Simulation summary

Calculations on adsorbed C2H6 on an unsupported WS2 monolayer (adsorbed without dissociation, 0.72/nm²) with r2SCAN+rVV10 yield a minimum nonbonded H(ads)···S(surf) distance of 3.00 Å, a largest C-H bond length change, adsorbed minus free molecule of 0.002 Å and a maximum adsorption-induced C–C bond length change of -0.001 Å.